Ga4Ge4TeS3 (space group Pm) / DFT-LDA / ΔH_f: -0.39 eV/atom
rhombohedral MgKN3O6 (space group No. 146) / GGA-PBEsol / G_VRH: 15.13 GPa / Hill Young's modulus E_H: 39.68 GPa / elastic constant C11: 52.09 GPa / elastic constant C12: 27.71 GPa / elastic constant C13: 24.71 GPa
SrPdNi4 (space group P-6m2) / PBEsol+SOC / average DOS within approximately ±0.2 eV of the Fermi level: 1.157 states/eV per atom / largest atomic spin magnetic moment: 0.536 μ_B / largest orbital moment magnitude on any atom: 0.068 μ_B
tetragonal AlTi2Sb3 (space group No. 115) / rSCAN / cell volume per atom: 20.4 Å³ per atom
Ni4ZnAl3 (space group P4/mmm) / GGA-PBEsol / bulk modulus K: 172 GPa
orthorhombic AlBN2 (space group No. 26), P = 6 GPa / PET-OMat-S (machine-learned potential) / average κ_L at 300 K: 71.84 W m⁻¹ K⁻¹ / average lattice thermal conductivity of the isotopically pure crystal at 300 K: 73.01 W m⁻¹ K⁻¹
monoclinic P2Te3 (space group No. 12) / r²SCAN+D3(BJ) / computed electronic band gap: 0.00 eV
BaSrPt2Ge6 (space group Amm2) / optB86b-vdW / computed electronic band gap: 0.00 eV
YInO3 (space group Pnma) / r²SCAN / crystal density: 6.466 g/cm^3 / mean NN distance: 2.166 angstrom / a: 5.808 angstrom / cell length b: 8.120 angstrom / lattice parameter c: 5.484 angstrom / mean Y–neighbor distance (8 nearest neighbors): 2.512 angstrom
cubic ordered Mg0.5Cd0.5Sc (space group No. 225), cell parameters taken from MgSc2In / r²SCAN / λ: 0.215 / 300 K electron mean free path: 5.641 nm
orthorhombic MnPSe (space group No. 31) / MACE-MPA-0 (machine-learned potential) (remark: doubtful: it relaxed to a cell whose proportions differ from the given one's by over 8%; without LO-TO splitting) / highest phonon wavenumber at q = 0 (without LO–TO splitting): 271 cm⁻¹
trigonal Sc2Te3 (scandium(III) telluride) (space group No. 164) / HSE06+D3(BJ) (remark: doubtful: it includes the strain energy of another functional's geometry) / ΔH_f: -1.38 eV/atom